When NbFe$_{6}$Sn$_{6}$ (P6/mmm) is calculated with vdW-DF-cx, the density of electronic states g(E) within roughly 0.4 eV on either side of the Fermi level is 0.799 states/eV per atom, the spin polarization ratio near the Fermi energy is -41.30 % and the largest local magnetic moment (spin contribution) is 2.182 μ_B.

We ran optB88-vdW on TaWMo$_{2}$Se$_{8}$ (P3m1) (biaxially strained by +1% in the (0001) plane) and found that its density of electronic states g(E) within roughly 0.4 eV on either side of the Fermi level is 0.195 states/eV per atom.

When Ti$_{2}$Ta (P3m1) is calculated with r²SCAN+rVV10 (remark: doubtful: this method may have relaxed the cell to another structure than the given one), the density of electronic states g(E) within roughly 0.4 eV on either side of the Fermi level is 1.147 states/eV per atom.

We ran PBE on NbMoGe$_{2}$Si$_{2}$ (Pm) (biaxially strained by +1.5% in the (001) plane) and found that its density of electronic states g(E) within roughly 0.4 eV on either side of the Fermi level is 0.361 states/eV per atom, its E(ε) − E(0) is 7.054 meV atom⁻¹ and its mean biaxial stress (tension positive) is 4.656 GPa.

When Ta$_{2}$Nb$_{2}$V$_{3}$N$_{7}$ (C2/m) (biaxially strained by +2.4% in the (001) plane) is calculated with r²SCAN, the density of electronic states g(E) within roughly 0.4 eV on either side of the Fermi level is 0.549 states/eV per atom, the E(ε) − E(0) is 12.77 meV atom⁻¹ and the mean biaxial stress (tension positive) is 8.409 GPa.

When MoFeCo$_{2}$P$_{2}$ (P$\bar{6}$2m) (+3% [0001] uniaxial strain) is calculated with r²SCAN, the density of electronic states g(E) within roughly 0.4 eV on either side of the Fermi level is 0.575 states/eV per atom, the spin polarization ratio near the Fermi energy is -30.34 % and the largest local magnetic moment (spin contribution) is 2.613 μ_B.

When Mg$_{14}$AlSb (P$\bar{6}$m2) is calculated with r²SCAN, the density of electronic states g(E) within roughly 0.4 eV on either side of the Fermi level is 0.374 states/eV per atom.

When Re$_{2}$MoO$_{9}$ (Cmmm) is calculated with LAK (remark: doubtful), the density of electronic states g(E) within roughly 0.4 eV on either side of the Fermi level is 0.287 states/eV per atom.